First-principles data

IrRhCo2 (100) surface (I-4m2), 5.4 Å thick film by vdW-DF-cx → DOS within ~0.2 eV of EF 2.014 states/eV per atom, spin polarization around the Fermi energy -34.34 %, largest on-site spin moment 1.807 Bohr magnetons
Zr3Au3Cu2 (10-10) surface (P-62m), 5.9 Å thick film by DFT (PBEsol) → DOS within ~0.2 eV of EF 1.424 states/eV per atom
Co3Si (Cmcm), (001) surface, 7.3 Å film by HISS (remark: doubtful: the cells may be in different spin or electronic states, so their differences needn't come from the stated change) → DOS within ~0.2 eV of EF 0.138 states/eV per atom, spin polarization around the Fermi energy 71.12 %, largest on-site spin moment 1.802 Bohr magnetons
Heusler NbCo2Ga (110) surface, 8.3 Å thick film by BEEF-vdW → DOS within ~0.2 eV of EF 0.827 states/eV per atom, spin polarization around the Fermi energy 11.96 %, largest on-site spin moment 0.682 Bohr magnetons
CoPtCu2 (100) surface (I-4m2), 3.7 Å thick film by DFT (PBEsol) → DOS within ~0.2 eV of EF 0.949 states/eV per atom, spin polarization around the Fermi energy -48.80 %, largest on-site spin moment 1.694 Bohr magnetons
ordered Sn0.5Si2Ge1.5C (Imm2) by HSE06 hybrid DFT (remark: doubtful) → DOS within ~0.2 eV of EF 0.096 states/eV per atom
Nb2AuC (R3m), (11-20) surface, 9.4 Å film by DFT (PBEsol) → DOS within ~0.2 eV of EF 0.600 states/eV per atom
La6RhCo2 (11-20) surface (P-31m), 10.4 Å thick film by AM05 → DOS within ~0.2 eV of EF 0.946 states/eV per atom